[transition-state theory on r2SCAN+rVV10] clean (110) facet of W, reaction [S]* + MoF6 → F* + [S]MoF5* at a full inhibitor layer of butanethiol (bound by BuSH → C4H9* + S* + ½ H2; 2.7 per nm²), lateral cell area 1.48 nm², under 10 Pa of gas (remark: not checked against measurements; from a constrained structure, not a true saddle; the product can fall back, so it assumes a further step that takes 1 s; with estimated vibrations): log10 of net reaction events per site per second at 250 °C, disregarding competing reactions = -4.0, log10 of net reaction events per site per second at 400 °C, disregarding competing reactions = -3.1, log10 of net reaction events per site per second at 550 °C, disregarding competing reactions = -2.6
[transition-state theory on optB88-vdW//r2SCAN+rVV10] amorphous TiO2 with 4.1 OH per nm², reaction RuCp2 → Ru(C5H5)* + C5H5* (RuCp2 = bis(cyclopentadienyl)ruthenium), 1.46 nm² cell, gas at 10 Pa (remark: r2SCAN+rVV10 missed its lab check on sticking probabilities; a higher saddle may lie on the way; one patch of a glass that a learned potential made; the saddle covers only part of the step; with estimated vibrations): log10 of the forward rate constant from the adsorbed state (s⁻¹) at 250 °C = -10.5
[scalar-relativistic LDA] single gas-phase pair of neutral Mg and Tl atoms, lowest electronic state found, classical scattering, repulsive part of the potential, vs. center-of-mass energy (remark: not checked against measurements): diffusion cross-section Q⁽¹⁾ at E = 100 eV = 4.04 Å², diffusion cross-section Q⁽¹⁾ at E = 300 eV = 2.46 Å², diffusion cross-section Q⁽¹⁾ at E = 1000 eV = 1.26 Å², diffusion cross-section Q⁽¹⁾ at E = 3000 eV = 0.628 Å²
[r2SCAN + Landauer transport] Mn at the Σ3(111)[1-10] symmetric tilt CTB of fcc Cu, replacing Cu, 1.51 solute atoms per nm² (remark: this method missed its lab check on pure metals' clean boundaries; the solute hardly binds there; the solute's site lies off the boundary plane; what a magnetic solute adds depends strongly on the functional; may not be converged): solute contribution to the specific grain boundary resistance = 0.0462 fΩ m², area-normalized resistance = 0.0713 fΩ m², mean probability of electron backscattering at the interface = 7.38 %, G/A (Landauer) = 1.034 ×10¹⁵ S/m²
[r2SCAN+rVV10] H-terminated Ge(100)-(2×1), one H per surface dimer atom, reaction Ge-H* + GeCl4 → Ge-Cl* + GeHCl3, 1.28 nm² supercell: Ge-Cl distance of the bond formed in the reaction, in the product geometry = 2.19 Å
[ωB97M-V//ωB97X-D3(BJ)] gas-phase NbO(OH)2⁺ production via e⁻ + NbO(OH)3 → NbO(OH)2⁺ + OH + 2e⁻ (remark: not checked against measurements): thermodynamic threshold energy at 0 K = 12.73 eV
[r2SCAN-D4//PBE0-D3(BJ)] gas-phase reaction V(NiPr2)4 → VH(NiPr2)3 + iPrN=CMe2 (remark: not checked against measurements): enthalpy of activation, ΔH‡, at T = 298 K for one step = 190.8 kJ mol⁻¹
[PBEsol + non-self-consistent spin-orbit coupling on rescaled r2SCAN geometries] Au (space group Fm-3m), free-standing 0.41 nm thick (100) film, 2 atomic layers, 300 K, current along [001] (remark: not checked against measurements): ballistic conductance per width G/W at -0.2 eV relative to the Fermi level = 5.29 G₀/nm, ballistic conductance per width G/W at -0.1 eV relative to the Fermi level = 5.41 G₀/nm, ballistic conductance per width G/W at +0.1 eV relative to the Fermi level = 5.63 G₀/nm, ballistic conductance per width G/W at +0.2 eV relative to the Fermi level = 5.74 G₀/nm
[r2SCAN+rVV10] Al,Si-codoped m-Hf0.5Zr0.5O2 (P21/c), 12.5% Al and 6.25% Si per cation site, compensating V_O on 3.12% of O sites, fully relaxed, single Hf13Zr13Al4Si2O62 SQS (remark: not checked against measurements): calculated energy band gap (counting any defect levels) = 4.35 eV
[r2SCAN-D4//ωB97X-D3(BJ)] gas-phase abstraction from MoOCl3 by atomic hydrogen to form MoOCl2 and HCl (remark: the same calculation in ωB97M-V missed its lab check on transition metals' reaction enthalpies): reaction enthalpy ΔH_r (298 K) = -80.5 kJ mol⁻¹
[B2GP-PLYP-D3(BJ)//ωB97X-D3(BJ)] gas-phase dissociative ionization e⁻ + SeMe(SH) → SeMe + SH⁺ + 2 e⁻ (remark: not checked against measurements): thermodynamic threshold energy at 0 K = 12.62 eV
[r2SCAN+rVV10] hydrogenated amorphous silicon carbide (SiC:H) with 42% H (modelled as Si40C44H60), one NH3 molecule, at one cell's bottleneck, in a ring of 9 Si and 9 C atoms, centred 1.17 Å from the nearest atom of the undisturbed glass, closest contact H to H 1.51 Å (remark: the glass is a bond-switching model; a lower path may be missing): hop length d over the migration barrier = 5.7 Å, Δr_max of the glass atoms (initial to final state of the jump) = 1.5 Å, E_m of that single hop from its higher-energy site (coarser settings) = 0.13 eV, single-jump E_a from the more stable side (coarser settings) = 1.89 eV